[r²SCAN+U] trigonal NiRuSbO6 (space group P-31c), 600 K: lattice thermal conductivity = 5.0 W/(m K), isotopically pure lattice thermal conductivity = 5.1 W/(m K), lattice thermal conductivity in 100 nm grains = 3.7 W/(m K), lattice thermal diffusivity = 1.5 mm²/s, isochoric heat capacity = 3.44 MJ/(m³ K), heat capacity weighted anharmonic linewidth percent of frequency = 2.7